Simulation summary

PBEsol on HSE06 geometries run on α-aluminum(III) oxide, palladium replacing aluminum, charge -2, spin 1/2, about C1 symmetry, nucleus: O with 3 Al at 1.80 to 1.92 Å and 1 Pd at 2.30 Å, 2.3 Å from the atom with the most spin finished: isotropic hyperfine parameter a for ¹⁷O = -51.1 MHz, anisotropic ¹⁷O hyperfine coupling constant b (A∥ = a + 2b) = -12.4 MHz, net unpaired spin inside the atomic Voronoi polyhedron = 0.079 electrons
DD-r²SCAN run on zircon (ZrSiO4), nitrogen replacing oxygen, spin state with total moment 1 μB for defect charge 0 and 0 μB for defect charge -1 (remark: such values missed their lab check) finished: vertical transition energy for radiative electron capture, initial charge state 0 = 3.11 eV, vertical optical ionization energy, electron to the conduction band, initial charge state -1 = 5.73 eV, vertical PL energy, valence band hole captured by the defect at q = -1 = 1.95 eV, vertical hole photoionization energy of the defect in charge state 0 = 4.57 eV